Relaxed structures from a DFT study of an O vacancy near the interface of Al2O3 on Al0.25Ga0.75N(0001)

They can include metastable forms and reference structures, such as a clean host or a free molecule. Learned potentials proposed many of the starting structures, and made any amorphous part.

A reaction's end (Al71Ga56H6N75O78, charge +2), relaxed in r2SCAN:
286
Lattice="11.4785 0 0 -0.4415 11.47 0 -0.3357 -0.4538 23.5157" pbc="T T T"
N 3.49 0.879 0.007
N 5.58 3.158 0.006
N 0.801 10.079 0.048
N 2.535 4.003 0.118
N 10.978 4.793 0.133
N 0.364 1.675 0.184
N 8.749 2.369 0.154
N 4.709 6.314 0.17
N 3.969 9.327 0.234
N 6.54 0.152 0.315
N 1.741 7.082 0.269
N 10.024 7.834 0.299
N 6.944 8.578 0.276
N 9.107 10.903 0.317
Al 5.166 1.446 0.736
Ga 2.187 2.178 0.73
Ga 7.356 3.684 0.682
Ga 10.505 3 0.772
Ga 4.322 4.467 0.753
Ga 1.241 5.258 0.831
Ga 9.575 5.976 0.78
Ga 6.537 6.703 0.774
Ga 2.566 10.619 0.762
Ga 10.963 11.337 0.805
Al 8.289 0.702 0.9
Al 3.486 7.581 0.851
Ga 0.364 8.343 0.856
Al 5.653 9.84 0.908
Ga 8.705 9.093 0.95
N 5.173 1.385 2.664
N 2.156 2.163 2.693
N 10.52 2.962 2.706
N 7.402 3.72 2.656
N 4.321 4.486 2.702
N 9.605 6.004 2.73
N 6.53 6.774 2.712
N 3.4 7.556 2.727
N 2.552 10.659 2.712
N 10.947 11.365 2.739
N 8.24 0.672 2.762
N 1.245 5.3 2.765
N 0.39 8.296 2.782
N 8.733 9.083 2.837
N 5.659 9.885 2.766
Al 3.443 0.925 3.34
Ga 5.639 3.189 3.317
Ga 2.554 3.968 3.348
Al 6.503 0.179 3.358
Ga 0.371 1.69 3.362
Ga 8.739 2.467 3.358
Ga 10.95 4.743 3.381
Ga 7.838 5.489 3.363
Ga 4.752 6.275 3.354
Al 1.686 7.04 3.383
Ga 10.073 7.787 3.395
Ga 6.953 8.561 3.412
Ga 3.863 9.357 3.367
Ga 0.805 10.108 3.399
Ga 9.169 10.889 3.415
N 6.522 0.173 5.246
N 3.406 0.888 5.249
N 0.315 1.714 5.31
N 8.784 2.47 5.305
N 5.648 3.208 5.266
N 2.548 3.97 5.291
N 10.928 4.7 5.332
N 7.814 5.534 5.303
N 4.797 6.307 5.301
N 1.666 7.031 5.272
N 10.037 7.826 5.332
N 3.838 9.38 5.303
N 0.826 10.119 5.337
N 6.99 8.549 5.351
N 9.174 10.833 5.351
Ga 8.286 0.675 5.933
Ga 5.176 1.424 5.905
Ga 2.101 2.185 5.948
Al 10.506 2.951 5.948
Ga 7.416 3.724 5.92
Ga 4.323 4.498 5.892
Ga 1.224 5.248 5.95
Ga 9.608 6.015 5.927
Al 6.532 6.795 5.911
Ga 3.429 7.572 5.921
Ga 0.35 8.32 5.944
Al 8.737 9.076 5.933
Ga 5.634 9.86 5.92
Al 2.55 10.626 5.93
Ga -0.086 -0.088 5.968
N 4.273 4.488 7.828
N 6.536 6.798 7.793
N 8.755 9.091 7.824
N 2.567 10.601 7.825
N -0.055 -0.057 7.92
N 8.288 0.701 7.885
N 5.162 1.441 7.851
N 2.06 2.222 7.921
N 10.499 2.898 7.855
N 7.441 3.692 7.867
N 1.252 5.218 7.921
N 9.619 6.005 7.863
N 3.432 7.615 7.868
N 0.349 8.31 7.887
N 5.587 9.868 7.863
Ga 5.632 3.229 8.441
Ga 4.76 6.292 8.41
Ga 6.965 8.609 8.437
Ga 6.505 0.187 8.5
Ga 3.399 0.916 8.509
Al 0.332 1.684 8.54
Al 8.751 2.442 8.466
Al 2.574 3.965 8.477
Ga 10.909 4.712 8.504
Ga 7.841 5.514 8.466
Ga 1.678 7.044 8.507
Ga 10.059 7.787 8.505
Al 3.856 9.372 8.47
Ga 0.81 10.09 8.539
Ga 9.196 10.879 8.5
N 4.766 6.275 10.327
N 8.777 2.461 10.352
N 5.608 3.266 10.377
N 2.651 3.977 10.39
N 7.812 5.528 10.413
N 6.941 8.688 10.37
N 3.853 9.409 10.367
N 9.215 10.881 10.446
N 6.463 0.199 10.463
N 3.373 0.886 10.48
N 0.304 1.679 10.492
N 10.875 4.69 10.476
N 1.688 7.02 10.484
N 10.061 7.755 10.453
N 0.85 10.043 10.506
Ga 7.409 3.71 10.92
Ga 1.231 5.192 10.894
Ga 6.502 6.855 10.945
Ga 5.128 1.51 11.025
Al 10.458 2.925 11.042
Al 4.383 4.558 10.975
Ga 3.491 7.59 10.963
Ga 8.747 9.105 10.989
Al 5.599 9.899 10.973
Ga 8.28 0.678 11.066
Ga 2.088 2.222 11.051
Ga 0.338 8.254 11.138
Al 2.553 10.597 11.111
Ga -0.06 -0.184 11.177
Ga 9.54 6.003 11.157
H 8.31 0.689 12.602
O 4.737 4.761 12.736
O 1.134 4.978 12.732
O 6.591 7.322 12.718
O 5.35 9.883 12.716
O 7.351 3.378 12.765
O 3.854 7.459 12.772
O 9.061 8.967 12.82
O 4.749 2.025 12.854
O 10.412 2.97 12.877
O 2.596 10.8 12.913
O 1.879 2.409 12.983
O 8.999 6.105 12.997
O -0.244 10.736 12.993
O 0.221 7.887 13.053
Al 8.149 7.646 13.531
Al 5.698 3.403 13.613
Al 0.533 3.519 13.653
Al 5.305 8.264 13.663
Al 8.777 2.85 13.751
Al 3.96 6.007 13.791
Al 0.814 6.374 13.776
Al 4.185 10.716 13.797
Al 10.573 9.213 13.917
Al 3.331 2.174 13.975
Al 1.142 11.175 14.188
O 8.68 1.285 14.637
O -0.385 5.411 14.643
O 2.38 6.17 14.659
O 6.95 8.539 14.749
O 5.529 0.387 14.806
O 4.133 3.569 14.831
Al 9.314 5.697 14.764
O 4.228 9.288 14.834
O 5.082 6.744 14.905
O 3.072 0.726 15.016
O 9.548 7.591 14.995
O 0.417 0.814 15.052
O 6.665 2.921 15.102
O 9.038 3.943 15.081
O 0.753 9.674 15.141
O 9.474 10.177 15.127
Al 10.153 0.434 15.258
Al 7.025 1.091 15.414
O 0.833 3.362 15.4
O 7.519 5.832 15.534
Al 7.987 9.526 15.824
Al 6.481 7.208 15.963
Al 7.499 4.129 16.192
Al 4.486 0.76 16.327
Al -0.138 4.735 16.333
Al 2.33 6.337 16.422
O 7.249 10.991 16.395
Al 0.534 1.924 16.539
Al 4.003 9.03 16.51
Al 4.354 3.879 16.568
O 10.296 1.236 16.805
O 2.502 8.09 16.75
Al 0.985 9.114 16.776
O 9.73 5.702 16.888
Al 9.612 7.472 16.866
O 6.13 1.332 17.028
O 0.743 6.087 16.957
O 7.959 8.168 17.006
O 3.816 2.286 17.116
O 5.288 7.945 17.184
O 5.93 4.434 17.255
O 3.284 5.133 17.298
O 10.816 8.714 17.325
O 3.935 10.655 17.28
O -0.249 3.386 17.544
O 8.46 3.695 17.714
Al 7.146 0.278 17.896
Al 9.596 2.369 17.947
O 1.504 1.333 17.992
O 1.58 9.806 18.378
Al 9.102 5.213 18.58
O 8.452 1.087 18.663
Al 3.227 2.228 18.77
Al 5.005 7.551 18.861
O 9.632 7.142 18.974
Al 10.275 9.179 18.983
Al 1.509 -0.079 19.095
Al 5.858 4.52 19.061
O 5.88 10.687 19.078
O 2.094 3.596 19.187
Al 2.888 5.226 19.218
H 7.411 7.391 19.235
O 8.678 9.999 19.212
Al 4.046 10.585 19.173
O -0.637 10.898 19.166
Al 0.266 3.351 19.324
O 4.638 5.919 19.313
O 3.777 8.736 19.282
O 1.689 6.583 19.368
Al 9.844 0.371 19.525
O 3.382 0.537 19.461
O 10.544 2.039 19.484
O 4.793 3.142 19.54
O 10.674 4.857 19.474
Al 1.947 8.371 19.524
O 6.653 7.906 19.582
O 7.524 5.115 19.677
Al -0.184 6.574 19.675
Al 7.103 9.641 19.702
O 0.121 8.421 19.972
O 1.572 -0.327 21.014
O 0.559 3.518 21.206
O 2.999 5.075 21.16
O 4.001 10.576 21.178
O 9.238 0.476 21.254
O 6.908 2.574 21.267
O 2.078 8.614 21.334
O 3.387 2.216 21.437
Al 5.144 2.907 21.435
O 5.664 4.707 21.401
O 9.111 3.674 21.456
Al 7.456 4.435 21.466
O 10.794 6.288 21.453
O 4.923 7.63 21.523
O 7.174 9.646 21.461
Al 3.165 0.392 21.552
H 8.06 7.175 21.57
O 10.016 9.231 21.596
Al 0.497 9.538 21.626
Al 8.486 2.015 21.801
Al 2.229 3.575 21.759
Al 10.655 4.475 21.755
Al 4.423 5.872 21.82
Al 3.692 8.972 21.892
Al 9.703 7.521 22.013
Al 6.617 8.048 21.978
Al 8.722 10.374 22.027
H 0.04 1.207 22.678
H 6.206 -0.352 22.807
H 1.379 6.641 22.764
N 7.523 5.017 23.444

A reaction's end (Al71Ga56H6N75O78, charge +2), relaxed in r2SCAN:
286
Lattice="11.4785 0 0 -0.4415 11.47 0 -0.3357 -0.4538 23.5157" pbc="T T T"
N 3.483 0.898 0.011
N 2.528 4.008 0.114
N 10.941 4.813 0.12
N 0.798 10.109 0.064
N 0.346 1.697 0.195
N 8.716 2.397 0.171
N 4.708 6.305 0.214
N 6.923 8.594 0.173
N 3.941 9.339 0.25
N 6.534 0.17 0.31
N 7.845 5.544 0.347
N 1.724 7.092 0.268
N 10.031 7.857 0.317
N 9.106 10.927 0.33
Al 5.159 1.454 0.734
Ga 2.175 2.188 0.734
Ga 10.492 3.021 0.786
Ga 7.327 3.681 0.757
Ga 4.314 4.47 0.773
Ga 1.23 5.264 0.817
Ga 2.56 10.638 0.773
Ga 10.955 11.353 0.82
Al 8.278 0.706 0.91
Ga 9.656 6.041 0.902
Ga 6.462 6.834 0.888
Al 3.467 7.588 0.855
Ga 0.364 8.377 0.865
Ga 8.667 9.107 0.924
Al 5.648 9.85 0.872
N 5.168 1.403 2.664
N 2.148 2.176 2.698
N 10.51 2.981 2.716
N 7.391 3.731 2.707
N 4.317 4.494 2.719
N 3.388 7.567 2.733
N 5.657 9.899 2.745
N 2.549 10.677 2.722
N 8.234 0.689 2.77
N 1.237 5.311 2.758
N 9.622 6.029 2.813
N 6.506 6.821 2.794
N 0.386 8.316 2.792
N 8.718 9.097 2.824
N 10.942 11.38 2.752
Al 3.438 0.939 3.345
Ga 5.627 3.196 3.348
Al 6.495 0.191 3.356
Ga 0.364 1.703 3.37
Ga 8.734 2.477 3.383
Ga 2.546 3.98 3.354
Ga 10.959 4.75 3.418
Ga 7.829 5.515 3.392
Ga 4.729 6.289 3.386
Al 1.675 7.054 3.388
Ga 10.07 7.829 3.424
Ga 6.947 8.605 3.448
Ga 3.862 9.37 3.362
Ga 0.806 10.126 3.409
Ga 9.162 10.899 3.415
N 6.518 0.183 5.245
N 3.405 0.901 5.253
N 0.312 1.726 5.315
N 8.784 2.481 5.323
N 5.643 3.218 5.287
N 2.543 3.981 5.295
N 7.81 5.549 5.325
N 4.788 6.317 5.324
N 1.661 7.041 5.277
N 3.839 9.391 5.302
N 0.825 10.131 5.344
N 10.93 4.709 5.357
N 10.034 7.849 5.354
N 6.989 8.572 5.377
N 9.171 10.843 5.352
Ga 8.282 0.683 5.939
Ga 5.174 1.431 5.915
Ga 7.414 3.736 5.934
Ga 4.316 4.508 5.906
Ga 9.608 6.031 5.939
Al 6.526 6.812 5.925
Ga 3.423 7.587 5.931
Ga 5.628 9.876 5.934
Al 2.551 10.637 5.932
Ga 11.39 -0.078 5.972
Ga 2.099 2.195 5.952
Al 10.507 2.96 5.963
Ga 1.227 5.261 5.966
Ga 0.35 8.334 5.955
Al 8.734 9.095 5.956
N 4.273 4.497 7.836
N 6.536 6.81 7.803
N 8.756 9.102 7.841
N 2.57 10.607 7.825
N -0.055 -0.051 7.921
N 8.289 0.708 7.888
N 5.165 1.445 7.856
N 2.062 2.229 7.92
N 10.503 2.906 7.863
N 7.443 3.701 7.875
N 1.257 5.228 7.931
N 9.622 6.015 7.871
N 3.434 7.626 7.873
N 0.352 8.318 7.894
N 5.587 9.877 7.872
Ga 5.632 3.236 8.442
Ga 4.76 6.302 8.418
Ga 6.508 0.193 8.508
Ga 3.399 0.921 8.508
Al 0.335 1.688 8.542
Al 8.755 2.449 8.467
Al 2.577 3.969 8.481
Ga 10.913 4.721 8.51
Ga 7.843 5.527 8.472
Ga 1.683 7.055 8.515
Ga 10.062 7.797 8.514
Ga 6.965 8.618 8.45
Al 3.857 9.38 8.479
Ga 0.812 10.098 8.542
Ga 9.198 10.889 8.511
N 8.787 2.467 10.346
N 4.77 6.279 10.333
N 5.611 3.268 10.373
N 2.66 3.976 10.387
N 7.818 5.537 10.415
N 6.943 8.692 10.381
N 3.859 9.413 10.372
N 6.472 0.201 10.467
N 3.374 0.885 10.473
N 0.31 1.678 10.485
N 10.886 4.697 10.479
N 1.698 7.028 10.485
N 10.067 7.762 10.456
N 0.854 10.047 10.504
N 9.218 10.887 10.454
Ga 7.414 3.715 10.904
Ga 1.245 5.197 10.885
Ga 5.132 1.506 11.01
Ga 2.09 2.223 11.045
Al 10.47 2.928 11.033
Al 4.389 4.561 10.976
Ga 6.506 6.858 10.956
Ga 3.499 7.597 10.975
Ga 8.751 9.108 10.997
Al 5.603 9.902 10.987
Ga 8.287 0.689 11.066
Ga 0.346 8.259 11.14
Al 2.558 10.599 11.107
Ga -0.056 -0.182 11.184
Ga 9.549 6.009 11.16
H 8.329 0.72 12.602
O 7.351 3.357 12.734
O 4.762 4.763 12.735
O 1.197 4.979 12.718
O 6.593 7.318 12.729
O 5.348 9.888 12.728
O 4.748 1.998 12.83
O 3.869 7.467 12.782
O 9.062 8.962 12.821
O 10.432 2.964 12.861
O 2.599 10.788 12.906
O 1.87 2.394 12.969
O 9.016 6.111 12.993
O 0.242 7.877 13.044
O -0.243 10.722 12.992
Al 8.155 7.638 13.538
Al 5.698 3.373 13.578
Al 0.543 3.544 13.646
Al 8.784 2.826 13.707
Al 5.32 8.276 13.684
Al 3.994 6.017 13.795
Al 0.859 6.373 13.761
Al 4.179 10.715 13.815
Al 3.324 2.131 13.943
Al 10.574 9.184 13.927
Al 1.151 11.149 14.175
O 8.705 1.283 14.637
O -0.338 5.362 14.591
O 2.412 6.167 14.664
O 6.963 8.551 14.747
O 5.55 0.379 14.809
O 4.102 3.531 14.777
Al 9.359 5.699 14.756
O 5.094 6.761 14.933
O 4.243 9.291 14.861
O 3.099 0.688 14.999
O 9.026 3.95 15.003
O 9.609 7.602 14.97
O 0.45 0.801 15.054
O 6.667 2.89 15.05
O 0.777 9.652 15.123
O 9.488 10.182 15.118
Al 10.181 0.432 15.247
Al 7.045 1.083 15.413
O 0.876 3.349 15.392
O 7.544 5.858 15.519
Al 8.002 9.543 15.818
Al 6.512 7.231 15.994
Al 7.502 4.125 16.092
Al 4.513 0.744 16.327
Al -0.082 4.732 16.302
Al 2.359 6.35 16.425
O 7.267 11.004 16.398
Al 0.561 1.92 16.531
Al 4.281 3.852 16.488
Al 4.043 9.022 16.546
O 10.332 1.233 16.798
O 9.776 5.694 16.765
O 2.529 8.093 16.766
Al 1.013 9.12 16.764
O 0.761 6.107 16.933
Al 9.649 7.485 16.855
O 6.144 1.338 17.029
O 7.995 8.184 16.977
O 3.812 2.27 17.103
O 5.875 4.427 17.07
O 5.334 7.96 17.243
O 3.264 5.096 17.297
O 10.831 8.758 17.289
O 3.953 10.656 17.297
O -0.218 3.398 17.532
O 8.492 3.688 17.597
Al 7.154 0.277 17.906
Al 9.61 2.371 17.912
O 1.528 1.345 18.002
Al 9.122 5.249 18.427
O 1.573 9.813 18.373
O 8.463 1.11 18.652
Al 3.185 2.217 18.741
Al 5.741 4.59 18.804
O 9.684 7.083 18.832
Al 10.296 9.232 18.932
Al 5.077 7.61 18.96
Al 1.526 -0.078 19.1
O 5.906 10.689 19.087
O 2.086 3.596 19.221
Al 2.899 5.226 19.239
O 8.697 10.018 19.212
Al 4.075 10.578 19.194
O -0.627 10.939 19.159
Al 0.252 3.371 19.321
O 4.631 5.945 19.28
O 3.748 8.741 19.297
O 7.435 5.056 19.379
O 1.675 6.561 19.394
Al 9.841 0.389 19.529
O 3.4 0.543 19.47
O 10.533 2.067 19.477
O 4.791 3.239 19.523
O 10.615 4.84 19.469
Al 1.933 8.368 19.523
Al -0.209 6.576 19.647
Al 7.123 9.583 19.696
O 6.536 7.966 19.857
O 0.089 8.422 19.935
Al 7.406 4.14 20.851
O 1.569 -0.313 21.018
O 6.875 2.422 21.114
O 0.532 3.561 21.216
O 3.088 5.026 21.177
O 3.987 10.56 21.2
O 9.283 0.51 21.279
O 2.024 8.617 21.34
O 3.398 2.218 21.432
Al 5.127 2.917 21.43
O 10.762 6.304 21.428
O 8.999 3.709 21.454
O 5.839 4.709 21.502
O 7.21 9.715 21.481
Al 3.169 0.388 21.552
H 8.087 7.12 21.606
O 4.801 7.584 21.597
O 10.036 9.242 21.627
Al 0.473 9.557 21.634
Al 2.22 3.573 21.75
Al 10.6 4.506 21.727
Al 8.448 1.981 21.84
Al 6.565 8.067 21.774
Al 4.488 5.836 21.867
Al 3.642 8.95 21.902
Al 9.679 7.531 22.023
Al 8.736 10.391 22.035
H 0.017 1.222 22.689
H 6.216 -0.344 22.802
H 1.362 6.666 22.763
H 7.497 5.227 22.86
N 5.254 2.719 23.513

A reaction's end (Al71Ga56H6N75O78, charge +2), relaxed in r2SCAN:
286
Lattice="11.4785 0 0 -0.4415 11.47 0 -0.3357 -0.4538 23.5157" pbc="T T T"
N 3.495 0.875 0.007
N 5.578 3.142 0.019
N 6.774 8.452 0.032
N 2.524 3.993 0.114
N 10.97 4.812 0.115
H 7.786 8.381 0.115
N 0.807 10.094 0.053
N 0.379 1.715 0.169
N 8.752 2.37 0.154
N 4.659 6.263 0.184
N 3.956 9.32 0.239
N 6.562 0.138 0.297
N 1.749 7.071 0.253
N 10.039 7.848 0.286
N 9.148 10.959 0.299
Al 5.173 1.432 0.728
Ga 2.204 2.181 0.728
Ga 7.354 3.67 0.678
Ga 6.476 6.611 0.73
Ga 10.502 3.022 0.759
Ga 4.305 4.431 0.759
Ga 1.235 5.25 0.82
Ga 9.566 5.973 0.78
Ga 0.421 8.341 0.838
Ga 2.578 10.623 0.765
Ga -0.451 11.404 0.791
Al 8.294 0.717 0.901
Al 3.486 7.568 0.85
Al 5.654 9.832 0.851
Ga 9.127 9.273 1.097
N 5.184 1.372 2.66
N 2.164 2.16 2.693
N 10.526 2.965 2.699
N 7.405 3.718 2.657
N 4.325 4.475 2.709
N 9.61 6.007 2.729
N 6.536 6.776 2.671
N 3.404 7.553 2.725
N 5.685 9.871 2.717
N 2.561 10.657 2.715
N 10.954 11.369 2.732
N 8.251 0.673 2.762
N 1.249 5.3 2.759
N 0.397 8.296 2.772
N 8.766 9.1 2.88
Al 6.512 0.169 3.347
Al 3.452 0.923 3.341
Ga 5.645 3.179 3.318
Ga 4.758 6.269 3.345
Ga 0.381 1.701 3.365
Ga 8.744 2.476 3.359
Ga 2.558 3.968 3.351
Ga 10.958 4.741 3.381
Ga 7.837 5.49 3.354
Al 1.695 7.036 3.383
Ga 10.103 7.759 3.43
Ga 6.956 8.552 3.385
Ga 3.878 9.352 3.352
Ga 0.817 10.11 3.401
Ga 9.182 10.937 3.464
N 6.531 0.166 5.235
N 3.413 0.889 5.248
N 0.321 1.716 5.31
N 8.79 2.471 5.305
N 5.654 3.204 5.265
N 2.552 3.971 5.292
N 10.932 4.7 5.331
N 7.818 5.536 5.294
N 4.807 6.307 5.291
N 1.672 7.032 5.27
N 10.049 7.823 5.347
N 7.003 8.548 5.326
N 3.852 9.38 5.289
N 0.832 10.119 5.336
N 9.184 10.84 5.375
Ga 8.284 0.682 5.946
Ga 5.183 1.42 5.905
Ga 7.42 3.726 5.921
Ga 4.329 4.498 5.891
Ga 9.611 6.008 5.936
Al 6.539 6.796 5.908
Ga 3.439 7.572 5.917
Al 8.743 9.075 5.939
Ga 5.645 9.856 5.917
Al 2.562 10.625 5.927
Ga -0.07 -0.084 5.984
Ga 2.109 2.186 5.952
Al 10.511 2.952 5.953
Ga 1.23 5.249 5.955
Ga 0.364 8.321 5.956
N 5.168 1.44 7.848
N 4.278 4.49 7.825
N 6.541 6.801 7.787
N 8.759 9.091 7.825
N 2.575 10.6 7.821
N -0.048 -0.056 7.927
N 8.29 0.703 7.889
N 2.065 2.223 7.921
N 10.503 2.899 7.857
N 7.446 3.695 7.865
N 1.256 5.22 7.922
N 9.622 6.004 7.866
N 3.439 7.617 7.862
N 0.355 8.311 7.892
N 5.594 9.867 7.857
Ga 5.635 3.23 8.442
Ga 4.766 6.294 8.413
Ga 6.969 8.609 8.446
Ga 6.506 0.186 8.507
Ga 3.403 0.916 8.512
Al 0.337 1.687 8.549
Al 8.754 2.445 8.472
Al 2.579 3.966 8.481
Ga 10.913 4.713 8.512
Ga 7.843 5.517 8.473
Ga 1.686 7.045 8.514
Ga 10.063 7.787 8.513
Al 3.862 9.371 8.472
Ga 0.819 10.09 8.547
Ga 9.2 10.879 8.506
N 4.77 6.277 10.328
N 8.779 2.462 10.354
N 5.609 3.268 10.376
N 2.655 3.979 10.391
N 7.814 5.532 10.417
N 6.942 8.69 10.374
N 3.857 9.41 10.367
N 9.217 10.881 10.447
N 6.463 0.2 10.464
N 3.373 0.888 10.479
N 0.306 1.683 10.494
N 10.877 4.693 10.479
N 1.693 7.024 10.485
N 10.063 7.756 10.456
N 0.854 10.044 10.507
Ga 7.409 3.712 10.924
Ga 1.235 5.195 10.898
Ga 5.129 1.512 11.03
Al 10.459 2.928 11.05
Al 4.386 4.561 10.982
Ga 6.504 6.857 10.959
Ga 3.496 7.593 10.973
Ga 8.749 9.105 10.999
Al 5.6 9.9 10.985
Ga 8.281 0.679 11.071
Ga 2.089 2.226 11.06
Ga 0.341 8.255 11.145
Al 2.557 10.598 11.115
Ga -0.058 -0.181 11.181
Ga 9.541 6.006 11.172
H 8.31 0.678 12.605
O 4.743 4.77 12.74
O 1.138 4.983 12.73
O 6.593 7.329 12.726
O 5.345 9.889 12.725
O 4.741 2.034 12.848
O 7.345 3.376 12.762
O 3.861 7.467 12.778
O 9.062 8.965 12.824
O 10.408 2.977 12.879
O 2.595 10.798 12.912
O 1.871 2.415 12.986
O 8.998 6.105 13.004
O -0.246 10.742 12.989
O 0.221 7.886 13.05
Al 8.151 7.648 13.549
Al 5.693 3.405 13.618
Al 0.523 3.537 13.663
Al 5.311 8.272 13.685
Al 8.77 2.86 13.754
Al 3.968 6.018 13.802
Al 0.816 6.377 13.779
Al 4.178 10.718 13.812
Al 10.573 9.216 13.928
Al 3.325 2.174 13.977
Al 1.137 11.179 14.187
O 8.676 1.292 14.63
O -0.383 5.4 14.633
O 2.381 6.174 14.656
O 5.529 0.398 14.805
O 4.127 3.568 14.826
Al 9.315 5.705 14.784
O 6.948 8.55 14.755
O 5.083 6.758 14.922
O 4.232 9.295 14.853
O 3.072 0.72 15.009
O 9.55 7.596 14.998
O 0.416 0.816 15.06
O 6.664 2.927 15.098
O 9.028 3.951 15.08
O 0.742 9.671 15.123
O 9.47 10.19 15.119
Al 10.147 0.445 15.261
Al 7.025 1.097 15.42
O 0.832 3.365 15.406
O 7.514 5.849 15.542
Al 7.988 9.541 15.826
Al 6.485 7.228 15.999
Al 7.491 4.142 16.191
Al 4.489 0.76 16.33
Al -0.144 4.745 16.338
Al 2.325 6.346 16.419
O 7.255 11.01 16.396
Al 0.527 1.934 16.544
Al 4.008 9.026 16.535
Al 4.339 3.88 16.563
O 2.494 8.097 16.74
O 10.287 1.258 16.802
Al 0.977 9.118 16.761
O 9.725 5.699 16.87
O 0.733 6.107 16.946
Al 9.603 7.473 16.889
O 6.126 1.338 17.03
O 7.959 8.196 17.007
O 3.809 2.285 17.113
O 5.915 4.435 17.241
O 5.291 7.951 17.22
O 3.258 5.123 17.288
O 10.803 8.738 17.299
O 3.931 10.662 17.282
O -0.251 3.401 17.552
O 8.451 3.715 17.711
Al 7.14 0.283 17.905
Al 9.581 2.387 17.95
O 1.503 1.343 17.994
O 1.554 9.817 18.358
Al 9.072 5.246 18.593
O 8.442 1.105 18.664
Al 3.22 2.225 18.765
O 9.671 7.122 18.929
Al 5.018 7.563 18.919
Al 5.844 4.533 19.041
Al 10.271 9.2 18.951
Al 1.502 -0.074 19.087
O 5.888 10.687 19.074
O 2.085 3.591 19.193
Al 2.873 5.229 19.207
O 8.68 10.009 19.215
Al 4.058 10.574 19.172
O -0.644 10.915 19.159
Al 0.257 3.345 19.325
O 4.611 5.904 19.302
O 3.729 8.742 19.261
O 1.672 6.587 19.363
Al 9.829 0.376 19.519
O 3.382 0.532 19.468
O 10.532 2.043 19.481
O 4.79 3.142 19.542
O 10.653 4.847 19.511
Al 1.926 8.382 19.508
O 7.501 5.065 19.693
Al -0.188 6.58 19.662
Al 7.099 9.566 19.651
O 6.496 7.947 19.782
O 0.097 8.438 19.954
O 1.555 -0.312 21.016
O 0.538 3.488 21.214
O 2.946 5.056 21.158
O 3.984 10.556 21.19
O 9.249 0.488 21.26
O 6.894 2.564 21.283
O 2.018 8.62 21.334
O 3.384 2.208 21.444
Al 5.133 2.905 21.42
Al 7.434 4.425 21.449
O 5.635 4.705 21.442
Al 3.162 0.384 21.534
O 9.095 3.674 21.47
O 10.801 6.307 21.455
O 4.724 7.57 21.529
O 7.181 9.654 21.456
H 8.079 7.151 21.571
Al 6.489 8.001 21.623
O 10.023 9.242 21.621
Al 0.466 9.552 21.607
Al 2.209 3.552 21.748
Al 10.641 4.486 21.709
Al 8.481 2.015 21.794
Al 4.353 5.837 21.83
Al 3.626 8.956 21.889
Al 9.674 7.526 21.973
Al 8.701 10.37 21.991
H 0.055 1.246 22.662
H 1.386 6.63 22.747
H 6.239 -0.355 22.788
N 7.52 5.001 23.452
